With PBEsol, we obtain for the (001) surface of HfPd4Au4 (space group I4/mmm) (7.8 Å film) a γ<sub>surf</sub> of 1.80 J/m^2.
With r²SCAN+rVV10, we obtain for tetragonal Ga<sub>5</sub>As<sub>2</sub>Sb<sub>3</sub>(100) (space group I-4m2) (6.3 Å thick) a γ<sub>surf</sub> of 0.75 J/m^2.
Calculations on NbMoAs4 (space group P2/m) with HSE06 yield an atomic volume of 17.2 Å3/atom.
Calculations on monoclinic TiZrHf<sub>3</sub>Se<sub>10</sub> (space group Cm) with LDA yield a DOS near E<sub>F</sub> (about ±0.4 eV) of 0.207 states/eV per atom.
Calculations on monoclinic HgC<sub>4</sub>N<sub>2</sub>H<sub>4</sub>Br<sub>2</sub> (space group C2/m) with M05-2X yield a theoretical widest gap in the density of states around E<sub>F</sub> of 6.008 eV and a theoretical energy of the lowest unoccupied state relative to the highest occupied state of 6.008 eV.
Calculations on La4Cu2O (space group I4/mmm) with HSE06 yield a DOS near E<sub>F</sub> (about ±0.4 eV) of 0.686 states/eV per atom.
Calculations on monoclinic Zn<sub>2</sub>Cu<sub>4</sub>Y<sub>3</sub>(110) (space group C2/m) (11.6 Å thick) with BEEF-vdW (remark: doubtful: it includes the strain energy of another functional's geometry) yield a γ<sub>surf</sub> of 1.23 J/m^2.
With HSE06, we obtain for monoclinic Sc<sub>3</sub>Te<sub>4</sub>(110) (space group C2/m) (7.8 Å thick) (remark: doubtful: it includes the strain energy of another functional's geometry) a γ<sub>surf</sub> of 0.58 J/m^2.
With SOGGA, we obtain for hexagonal Nb<sub>4</sub>B<sub>2</sub>SnP (space group P-6m2) a DOS near E<sub>F</sub> (about ±0.4 eV) of 0.365 states/eV per atom.
With HSE06, we obtain for monoclinic Zr<sub>2</sub>Hf<sub>2</sub>N<sub>3</sub>(001) (space group C2/m) (10.8 Å thick) a theoretical electronic band gap of 0.00 eV.
With LAK, we obtain for monoclinic RbFr<sub>5</sub>H<sub>2</sub>Cl<sub>4</sub> (space group Cm) (middle dopant pair) (remark: doubtful: it includes the strain energy of another functional's geometry) an energy of the pair relative to the two isolated defects of -0.071 eV.
With rev-vdW-DF2, we obtain for monoclinic VTiHfS<sub>4</sub>Te<sub>2</sub> (space group Cm) a theoretical electronic band gap of 0.00 eV.
Calculations on neutral Si<sub>i</sub> in monoclinic Ge<sub>7</sub>Si<sub>5</sub> (space group Pm) (Ge-rich case, periodic cell with 24 atoms) with PBEsol yield an energy of formation of 3.25 eV.
With DSH, we obtain for Se<sub>Te</sub> (next to 2 Cd and 2 Mg) in monoclinic Cd<sub>2</sub>MgSTe<sub>2</sub> (space group Cm) (1 of 12 replaced) a theoretical widest gap in the density of states around E<sub>F</sub> of 2.329 eV and a theoretical energy of the lowest unoccupied state relative to the highest occupied state of 2.329 eV.
Calculations on the (010) surface of YNbN2O (space group Pmc21) (6.2 Å film) with HISS yield a theoretical lowest direct bandgap of 3.419 eV.
With r2SCAN, we obtain for rhombohedral PdIr<sub>2</sub>Fe(11-20) (space group R-3m) (4.0 Å thick) a DOS near E<sub>F</sub> (about ±0.2 eV) of 0.977 states/eV per atom, a spin polarization near E<sub>F</sub> of 1.94 % and a maximum site-projected spin moment of 3.111 μB.
Calculations on hexagonal Pt<sub>2</sub>YbB(11-20) (space group P6<sub>2</sub>22) (3.6 Å thick) with r2SCAN (remark: doubtful) yield a DOS near E<sub>F</sub> (about ±0.2 eV) of 2.160 states/eV per atom.
Calculations on neutral S<sub>Ga</sub> (site 7 of 8) in trigonal Ga<sub>8</sub>TeSe<sub>5</sub>S<sub>2</sub> (space group P3m1) (supercell size: 48 atoms) with r²SCAN+rVV10 yield a theoretical widest gap in the density of states around E<sub>F</sub> of 0.682 eV and a theoretical energy of the lowest unoccupied state relative to the highest occupied state of 0.000 eV.
With HSE06, we obtain for the (100) surface of Sn3Ge4 (space group C2/m) (14.1 Å film, hydrogen-capped) a VBM depth below vacuum of 4.56 eV.
Calculations on a two-dimensional structure of monoclinic Ti<sub>2</sub>Zr<sub>3</sub>S<sub>10</sub> (space group C2/m) (layer count 2) with LDA yield a VBM depth below vacuum of 6.34 eV.
Calculations on Ru<sub>Os</sub> in α-osmium tetraphosphide (space group P2<sub>1</sub>/c) (1 of 6 replaced) with r2SCAN yield a length of lattice vector a of 4.707 Å, a unit-cell parameter b of 4.694 Å, a unit cell dimension c of 7.123 Å, a mean distance between the dopant and its 6 nearest neighbours of 2.395 Å and a volumetric strain based on volume per atom of -0.021 %.
With PBEsol, we obtain for cubic GaNaK<sub>2</sub>H<sub>6</sub> (space group Fm-3m) a bulk modulus of 29 GPa.
Calculations on Sb<sub>Pb</sub> (6-fold site) in shandite-type Pb<sub>2</sub>Pd<sub>3</sub>Se<sub>2</sub> (1 of 8 replaced) with LDA (remark: doubtful: it includes the strain energy of another functional's geometry) yield a substitution energy E<sub>sub</sub> of 0.39 eV.
Calculations on a neutral Si-on-Sn antisite (site 4 of 6) in Sn6GeSi3 (space group P1) (30-atom cell) with r2SCAN yield a DOS near E<sub>F</sub> (about ±0.4 eV) of 0.104 states/eV per atom.